Computed values

Task: estimate the r²SCAN+rVV10 result for the reaction La-O + NH3 → La-NH2 + H-O of one molecule with one La-O bond in a-La2O3 (product, typical 2.46 Å bond, attacked La [7 O], leaving O [4 La, 104°, 106° and 135° to the bond]) (remark: a learned potential made the glass; other bonds change too; the attacked bond doesn't fully break).
Answer: partial charge of the attacked lanthanum from Bader analysis 2.09 e, q_Bader(leaving O) -1.36 e, QTAIM charge of the molecule's N atom -1.46 e and partial charge (Bader) on the transferred H 0.58 e